Relaxed structures from a DFT study of the Se vacancy at the Zn core of the 30° Shockley partial in ZnSe (F-43m)

They can include metastable forms and reference structures, such as a clean host or a free molecule. Learned potentials proposed many of the starting structures, and made any amorphous part.

The defect in the dipole's cell (Se287Zn288, charge -2), relaxed in r2SCAN:
575
Lattice="21.4935 -19.6491 0.9503 20.2659 19.6491 -1.1305 0 0 16.0278" pbc="T T T"
Se 11.004 9.385 -0.539
Zn 27.247 10.249 -0.541
Se 27.238 12.684 -0.487
Se 15.691 6.115 -0.376
Se 22.671 6.135 -0.352
Zn 24.973 6.966 -0.432
Se 17.988 9.387 -0.372
Se 24.941 9.41 -0.433
Zn 13.329 10.187 -0.431
Zn 20.304 10.212 -0.373
Se 13.355 12.657 -0.422
Zn 15.682 13.469 -0.35
Zn 22.631 13.502 -0.383
Zn 22.749 3.687 -0.289
Zn 29.369 3.956 -0.258
Zn 18.005 6.928 -0.344
Se 20.313 12.666 -0.347
Se 22.663 15.951 -0.312
Zn 18.065 16.766 -0.255
Se 25.262 -0.412 -0.088
Zn 20.618 0.409 -0.092
Zn 13.693 0.391 -0.035
Se 16.166 -3.695 0.145
Zn 18.453 -2.866 0.081
Zn 25.446 -2.866 0.097
Se 30.209 -3.599 0.209
Se 13.918 -6.976 0.328
Zn 30.19 -6.089 0.312
Zn 11.546 -2.866 0.287
Zn 9.293 -6.151 0.538
Se 9.272 -3.732 0.614
Zn 32.557 -2.906 0.591
Se 37.228 -3.719 0.679
Zn 4.722 -2.848 0.75
Se 39.695 -0.423 0.826
Se 4.801 -0.397 0.858
Se 32.795 -0.427 0.914
Zn 37.414 0.422 0.885
Zn 9.39 0.282 1.048
Zn 2.533 0.432 0.957
Se 37.502 2.876 1.008
Zn 33.104 3.774 1.131
Zn 5.11 3.681 1.192
Zn 30.725 0.623 1.312
Se 33.052 6.197 1.264
Se 9.816 2.766 1.366
Se 30.766 3.002 1.428
Zn 7.512 6.907 1.396
Zn 28.414 7.04 1.448
Se 12.165 6.05 1.536
Se 28.407 9.461 1.464
Zn 26.087 13.512 1.529
Zn 12.175 3.541 1.591
Se 26.132 6.158 1.581
Zn 14.482 6.887 1.617
Se 14.493 9.363 1.581
Se 21.468 9.396 1.628
Zn 16.814 10.185 1.631
Zn 23.779 10.227 1.578
Se 23.774 12.672 1.61
Se 16.96 2.852 1.724
Se 23.885 2.857 1.745
Zn 19.261 3.669 1.742
Zn 26.146 3.718 1.668
Se 19.19 6.124 1.666
Zn 21.496 6.945 1.651
Se 16.838 12.649 1.653
Zn 19.16 13.478 1.665
Se 19.208 15.935 1.738
Zn 21.534 16.779 1.709
Se 21.792 -0.417 1.925
Se 28.691 -0.417 1.901
Zn 17.147 0.4 1.911
Zn 24.081 0.411 1.896
Se 14.879 -0.426 1.97
Se 24.239 -16.762 2.105
Zn 19.571 -15.952 2.116
Se 19.634 -3.682 2.093
Se 26.643 -3.669 2.136
Zn 14.974 -2.871 2.136
Zn 21.937 -2.868 2.077
Se 19.679 -13.498 2.202
Se 26.653 -13.498 2.222
Zn 22.003 -12.677 2.185
Se 22.033 -10.217 2.207
Zn 17.404 -9.398 2.245
Zn 24.356 -9.404 2.224
Se 17.384 -6.951 2.227
Se 24.354 -6.941 2.187
Zn 19.689 -6.133 2.176
Zn 26.678 -6.137 2.231
Zn 28.977 -2.887 2.179
Zn 15.103 -12.657 2.285
Se 29.015 -10.253 2.313
Se 15.096 -10.218 2.325
Se 31.35 -6.943 2.342
Zn 12.75 -6.142 2.332
Se 12.704 -3.719 2.284
Zn 31.335 -9.427 2.398
Zn 10.467 -9.399 2.472
Se 10.446 -6.97 2.526
Zn 33.687 -6.171 2.527
Se 33.734 -3.7 2.605
Zn 8.134 -2.823 2.628
Se 5.828 -3.707 2.735
Zn 36.082 -2.898 2.689
Zn 40.851 0.421 2.836
Se 36.232 -0.434 2.872
Zn 6.013 0.371 2.867
Zn 33.974 0.453 2.938
Se 8.224 -0.462 2.977
Se 1.376 -0.41 2.956
Zn 36.451 3.703 3.064
Se 6.256 2.846 3.196
Se 34.127 2.889 3.156
Zn 31.91 7.01 3.29
Zn 8.659 3.511 3.381
Se 8.667 6.04 3.404
Se 29.585 6.223 3.43
Zn 29.562 3.805 3.466
Zn 10.985 6.884 3.516
Se 11 9.374 3.466
Zn 27.24 10.267 3.481
Se 27.237 12.695 3.521
Se 13.439 2.804 3.635
Se 15.692 6.106 3.631
Zn 24.964 6.973 3.594
Se 17.991 9.381 3.637
Se 24.939 9.415 3.577
Zn 13.324 10.186 3.574
Zn 20.307 10.206 3.639
Se 13.35 12.659 3.588
Zn 22.634 13.497 3.627
Se 27.328 2.89 3.665
Zn 15.738 3.64 3.707
Zn 22.725 3.687 3.748
Se 22.666 6.135 3.659
Zn 18.007 6.921 3.667
Se 20.316 12.661 3.662
Zn 15.679 13.467 3.656
Se 22.666 15.947 3.699
Se 20.437 2.855 3.764
Zn 18.065 16.763 3.751
Se 11.445 -0.508 3.861
Se 18.322 -0.417 3.932
Se 25.242 -0.421 3.922
Zn 20.605 0.405 3.91
Zn 27.498 0.46 3.882
Zn 13.655 0.328 3.98
Se 20.737 -16.771 4.111
Zn 23.077 -15.949 4.106
Se 16.155 -3.687 4.149
Se 23.122 -3.68 4.097
Zn 18.446 -2.866 4.086
Zn 25.437 -2.877 4.121
Se 23.159 -13.488 4.186
Zn 18.546 -12.672 4.218
Zn 25.493 -12.681 4.219
Se 18.561 -10.22 4.245
Se 25.523 -10.213 4.233
Zn 20.875 -9.402 4.213
Se 20.861 -6.947 4.184
Zn 16.21 -6.13 4.231
Zn 23.175 -6.137 4.184
Se 30.205 -3.622 4.238
Se 16.233 -13.497 4.281
Zn 13.938 -9.4 4.338
Zn 27.855 -9.412 4.3
Se 13.913 -6.965 4.331
Se 27.863 -6.936 4.252
Zn 30.19 -6.113 4.331
Zn 11.565 -2.844 4.327
Se 11.623 -10.208 4.465
Zn 9.291 -6.134 4.551
Se 9.273 -3.722 4.611
Zn 32.557 -2.895 4.61
Se 37.226 -3.721 4.69
Zn 4.724 -2.853 4.763
Se 39.68 -0.426 4.826
Se 4.805 -0.402 4.881
Se 32.775 -0.418 4.926
Zn 37.39 0.411 4.894
Zn 2.539 0.43 4.969
Se 37.57 2.863 5.056
Zn 5.096 3.684 5.183
Zn 33.078 3.78 5.204
Se 33.057 6.204 5.278
Se 9.896 2.773 5.438
Se 30.749 3.036 5.441
Zn 7.505 6.918 5.373
Zn 30.741 0.669 5.463
Se 12.182 6.094 5.542
Zn 28.414 7.038 5.454
Se 28.406 9.464 5.466
Zn 26.098 13.511 5.547
Zn 12.206 3.611 5.588
Se 26.133 6.16 5.589
Zn 14.501 6.907 5.621
Se 14.498 9.377 5.586
Se 21.474 9.394 5.641
Zn 16.819 10.192 5.636
Zn 23.787 10.225 5.598
Se 23.782 12.672 5.622
Se 16.966 2.854 5.736
Zn 26.171 3.72 5.687
Se 19.196 6.122 5.68
Zn 21.506 6.941 5.673
Se 16.839 12.652 5.658
Zn 19.161 13.48 5.67
Se 19.208 15.935 5.743
Zn 21.531 16.78 5.714
Zn 10.273 0.283 5.769
Se 23.899 2.86 5.752
Zn 19.272 3.667 5.77
Se 21.77 -0.42 5.927
Se 28.689 -0.41 5.899
Zn 17.157 0.403 5.93
Zn 24.051 0.412 5.906
Se 14.888 -0.426 5.99
Se 24.229 -16.761 6.109
Zn 19.622 -15.949 6.138
Se 19.627 -3.683 6.098
Zn 21.929 -2.87 6.086
Se 19.692 -13.494 6.215
Se 26.648 -13.497 6.223
Zn 22.013 -12.673 6.197
Se 22.038 -10.214 6.217
Zn 24.36 -9.404 6.234
Se 17.381 -6.95 6.232
Se 24.354 -6.942 6.197
Zn 19.686 -6.133 6.184
Zn 26.678 -6.138 6.246
Se 26.639 -3.67 6.151
Zn 14.986 -2.868 6.157
Zn 28.97 -2.882 6.208
Zn 15.108 -12.654 6.302
Se 15.098 -10.214 6.333
Se 29.013 -10.249 6.313
Zn 17.405 -9.395 6.255
Se 12.719 -3.729 6.303
Zn 31.337 -9.433 6.407
Se 31.351 -6.95 6.356
Zn 12.754 -6.152 6.35
Zn 10.465 -9.398 6.49
Se 10.448 -6.97 6.531
Zn 33.683 -6.156 6.539
Se 33.721 -3.687 6.625
Zn 8.165 -2.857 6.649
Se 5.844 -3.7 6.747
Zn 36.07 -2.892 6.698
Zn 40.847 0.421 6.834
Se 8.213 -0.435 6.907
Se 36.215 -0.433 6.88
Zn 5.98 0.446 6.878
Se 1.37 -0.41 6.958
Zn 33.939 0.439 7.028
Zn 36.456 3.704 7.081
Se 6.267 2.89 7.193
Se 34.152 2.883 7.176
Zn 31.912 7.005 7.324
Zn 8.667 3.629 7.369
Se 8.661 6.11 7.4
Se 29.578 6.269 7.435
Zn 29.56 3.856 7.473
Zn 10.996 6.898 7.532
Se 11.003 9.385 7.48
Zn 27.258 10.238 7.509
Se 27.242 12.676 7.535
Se 13.448 2.834 7.64
Se 15.693 6.115 7.639
Zn 24.993 6.954 7.626
Se 17.99 9.387 7.644
Se 24.949 9.402 7.592
Zn 13.326 10.193 7.582
Zn 20.306 10.211 7.645
Se 13.352 12.662 7.593
Zn 22.632 13.5 7.633
Se 27.34 2.893 7.672
Zn 15.754 3.652 7.719
Se 22.687 6.128 7.676
Zn 18.008 6.928 7.675
Se 20.314 12.665 7.669
Zn 15.68 13.47 7.662
Se 22.664 15.949 7.704
Se 20.482 2.862 7.785
Zn 22.793 3.677 7.792
Zn 18.063 16.764 7.756
Se 11.453 -0.462 7.939
Se 18.343 -0.412 7.946
Se 25.211 -0.418 7.914
Zn 20.629 0.411 7.935
Zn 27.476 0.459 7.878
Zn 13.696 0.392 7.981
Se 20.753 -16.773 8.139
Zn 23.087 -15.947 8.124
Se 23.115 -3.681 8.103
Zn 18.457 -2.861 8.098
Zn 25.429 -2.865 8.135
Se 23.165 -13.487 8.198
Zn 18.545 -12.671 8.228
Zn 25.501 -12.683 8.23
Se 25.526 -10.216 8.243
Zn 20.874 -9.401 8.221
Se 20.858 -6.946 8.191
Zn 16.216 -6.131 8.241
Zn 23.171 -6.135 8.192
Se 16.168 -3.689 8.161
Se 30.212 -3.615 8.243
Se 16.236 -13.495 8.292
Se 18.562 -10.218 8.253
Zn 27.86 -9.419 8.311
Se 13.921 -6.967 8.344
Se 27.866 -6.942 8.261
Zn 30.188 -6.095 8.339
Zn 11.547 -2.865 8.303
Zn 13.938 -9.402 8.352
Se 11.627 -10.205 8.474
Zn 9.294 -6.152 8.558
Se 9.274 -3.732 8.629
Zn 32.558 -2.792 8.629
Se 37.228 -3.721 8.691
Zn 4.723 -2.85 8.766
Se 39.691 -0.425 8.826
Se 4.803 -0.399 8.872
Se 32.641 -0.355 8.945
Zn 37.403 0.414 8.886
Zn 2.535 0.432 8.972
Zn 9.391 0.282 9.064
Se 37.553 2.864 9.084
Zn 5.111 3.681 9.208
Zn 33.045 3.749 9.214
Se 33.06 6.199 9.299
Se 9.815 2.767 9.379
Se 30.739 3.107 9.392
Zn 7.512 6.91 9.412
Zn 28.483 6.967 9.544
Se 28.422 9.418 9.494
Zn 26.09 13.508 9.549
Zn 12.172 3.542 9.604
Se 12.163 6.05 9.55
Se 26.169 6.14 9.617
Zn 14.48 6.889 9.629
Se 14.492 9.364 9.592
Se 21.471 9.396 9.645
Zn 16.812 10.189 9.644
Zn 23.784 10.225 9.598
Se 23.776 12.67 9.626
Se 16.967 2.854 9.741
Se 19.194 6.124 9.682
Zn 21.504 6.944 9.671
Se 16.836 12.651 9.666
Zn 19.157 13.481 9.677
Zn 21.531 16.78 9.721
Se 24.011 2.873 9.794
Zn 19.27 3.668 9.763
Zn 26.347 3.695 9.788
Se 19.205 15.937 9.751
Se 28.596 -0.421 9.851
Zn 17.154 0.401 9.93
Zn 24.11 0.423 9.944
Se 14.884 -0.424 9.986
Se 21.812 -0.405 9.95
Se 24.241 -16.761 10.123
Se 19.638 -3.675 10.11
Zn 21.942 -2.857 10.099
Zn 30.687 0.802 10.141
Zn 19.602 -15.952 10.154
Se 19.687 -13.496 10.225
Se 26.654 -13.497 10.239
Zn 22.007 -12.675 10.204
Se 22.034 -10.216 10.225
Zn 24.356 -9.405 10.24
Se 17.387 -6.946 10.243
Se 24.349 -6.945 10.203
Zn 19.692 -6.126 10.194
Zn 26.67 -6.136 10.247
Se 26.627 -3.68 10.153
Zn 14.976 -2.869 10.153
Zn 28.945 -2.83 10.179
Zn 15.089 -12.656 10.312
Se 29.016 -10.251 10.331
Se 15.104 -10.213 10.342
Zn 17.407 -9.393 10.264
Se 12.707 -3.718 10.3
Zn 31.334 -9.418 10.417
Se 31.349 -6.936 10.366
Zn 12.75 -6.141 10.351
Zn 10.462 -9.401 10.5
Se 10.447 -6.971 10.543
Zn 33.682 -6.146 10.538
Se 33.731 -3.684 10.613
Zn 8.134 -2.824 10.643
Zn 36.075 -2.884 10.699
Se 5.828 -3.709 10.752
Zn 40.846 0.42 10.842
Se 36.246 -0.436 10.865
Zn 6.013 0.372 10.882
Zn 33.954 0.416 10.931
Se 8.223 -0.462 10.992
Se 1.373 -0.409 10.966
Zn 36.356 3.681 11.095
Se 6.257 2.847 11.211
Se 34.067 2.854 11.218
Zn 31.858 6.99 11.337
Zn 8.659 3.513 11.395
Se 8.668 6.041 11.419
Se 29.623 6.053 11.479
Zn 10.984 6.887 11.53
Se 11 9.376 11.481
Zn 27.256 10.25 11.493
Se 27.24 12.684 11.536
Se 13.436 2.804 11.647
Se 15.69 6.108 11.642
Zn 24.982 6.963 11.602
Se 17.988 9.385 11.649
Se 24.946 9.41 11.592
Zn 13.324 10.19 11.585
Zn 20.304 10.211 11.648
Se 13.351 12.659 11.593
Zn 22.631 13.5 11.638
Zn 15.733 3.641 11.716
Zn 22.765 3.679 11.748
Se 22.677 6.132 11.673
Zn 18.004 6.925 11.676
Se 20.313 12.665 11.675
Zn 15.676 13.474 11.67
Se 22.663 15.95 11.712
Se 20.464 2.859 11.776
Se 27.613 2.897 11.762
Zn 18.059 16.767 11.763
Se 11.444 -0.509 11.874
Se 18.333 -0.413 11.95
Zn 20.62 0.409 11.931
Zn 27.6 0.443 11.938
Zn 30.168 3.424 11.89
Se 25.292 -0.396 11.96
Zn 13.653 0.327 11.992
Se 20.75 -16.773 12.148
Zn 23.083 -15.947 12.13
Se 23.133 -3.671 12.113
Zn 18.45 -2.863 12.103
Zn 25.449 -2.845 12.139
Se 23.163 -13.485 12.204
Zn 18.526 -12.681 12.235
Zn 25.496 -12.675 12.235
Se 25.528 -10.206 12.249
Zn 20.871 -9.401 12.229
Se 20.865 -6.945 12.2
Zn 16.209 -6.131 12.247
Zn 23.179 -6.127 12.2
Se 16.159 -3.687 12.164
Se 30.212 -3.572 12.235
Se 16.22 -13.513 12.297
Se 18.559 -10.225 12.261
Zn 27.859 -9.397 12.315
Se 13.915 -6.969 12.347
Se 27.871 -6.921 12.265
Zn 30.188 -6.056 12.341
Zn 11.564 -2.845 12.341
Zn 13.932 -9.408 12.355
Se 11.625 -10.219 12.479
Zn 30.877 0.967 12.517
Zn 9.29 -6.136 12.565
Se 9.272 -3.723 12.626
Zn 32.571 -2.822 12.616
Se 37.223 -3.716 12.702
Zn 4.722 -2.851 12.775
Se 39.682 -0.422 12.836
Se 4.801 -0.4 12.894
Zn 37.387 0.411 12.885
Se 32.881 -0.413 12.999
Zn 2.533 0.43 12.982
Se 37.536 2.862 13.074
Zn 32.38 3.59 13.091
Zn 5.099 3.686 13.2
Se 33.015 6.082 13.275
Zn 7.506 6.923 13.388
Zn 28.446 6.995 13.366
Se 9.896 2.773 13.452
Se 28.414 9.432 13.481
Zn 12.205 3.611 13.601
Zn 26.235 3.706 13.596
Se 12.182 6.094 13.555
Se 26.148 6.152 13.6
Zn 14.5 6.908 13.632
Se 14.498 9.378 13.598
Se 21.47 9.399 13.649
Zn 16.818 10.195 13.649
Zn 23.783 10.23 13.597
Se 23.779 12.677 13.632
Zn 26.095 13.515 13.551
Se 16.959 2.854 13.742
Se 19.189 6.125 13.687
Zn 21.499 6.946 13.668
Se 16.838 12.656 13.671
Zn 19.158 13.484 13.683
Zn 21.528 16.782 13.727
Zn 10.271 0.282 13.78
Se 23.942 2.865 13.756
Zn 19.262 3.67 13.761
Se 19.204 15.94 13.757
Se 28.942 -0.239 13.94
Zn 17.153 0.403 13.939
Zn 24.082 0.415 13.915
Se 14.885 -0.428 14.002
Se 21.794 -0.414 13.95
Se 24.234 -16.762 14.13
Se 19.632 -3.684 14.114
Zn 21.936 -2.866 14.098
Zn 19.589 -15.951 14.156
Se 19.685 -13.496 14.228
Se 26.65 -13.494 14.239
Zn 22.007 -12.671 14.21
Se 22.042 -10.209 14.231
Zn 24.365 -9.388 14.246
Se 17.379 -6.962 14.246
Se 24.373 -6.923 14.209
Zn 19.683 -6.136 14.197
Se 26.691 -3.619 14.155
Zn 14.985 -2.87 14.17
Zn 29.004 -2.693 14.172
Zn 15.033 -12.707 14.3
Se 15.082 -10.25 14.343
Se 29.015 -10.243 14.326
Zn 17.385 -9.413 14.266
Zn 26.698 -6.092 14.251
Se 12.718 -3.733 14.317
Zn 31.336 -9.422 14.417
Se 31.351 -6.938 14.36
Zn 12.752 -6.157 14.361
Zn 10.463 -9.405 14.488
Se 10.447 -6.976 14.545
Zn 33.689 -6.166 14.545
Se 33.736 -3.704 14.62
Zn 8.164 -2.856 14.661
Zn 36.071 -2.882 14.711
Se 5.843 -3.697 14.758
Zn 40.839 0.421 14.848
Se 8.211 -0.434 14.919
Se 36.263 -0.424 14.91
Zn 5.978 0.447 14.89
Se 1.365 -0.408 14.974
Zn 34.008 0.481 14.961
Se 33.948 2.917 15.047
Zn 36.304 3.691 15.035
Se 6.269 2.89 15.207
Zn 31.96 6.997 15.258
Zn 8.669 3.629 15.383
Se 8.662 6.11 15.413
Se 29.595 6.271 15.435
Zn 10.997 6.897 15.544
Se 13.446 2.833 15.652
Se 27.284 2.857 15.685
Zn 15.752 3.652 15.728
Zn 27.549 0.398 15.818
Se 20.452 2.859 15.777
Se 11.451 -0.463 15.951
Se 18.335 -0.417 15.955
Se 20.744 -16.773 16.148
Zn 23.08 -15.946 16.136
Se 23.13 -3.676 16.115
Se 23.163 -13.486 16.209
Zn 18.522 -12.684 16.233
Zn 25.499 -12.68 16.242
Zn 20.868 -9.404 16.232
Se 20.862 -6.948 16.203
Zn 23.177 -6.133 16.201
Se 16.207 -13.509 16.293
Se 18.554 -10.228 16.264
Se 25.527 -10.211 16.255
Zn 27.86 -9.412 16.322
Se 27.869 -6.931 16.27
Zn 16.213 -6.138 16.251
Zn 13.935 -9.412 16.351
Se 11.622 -10.218 16.482
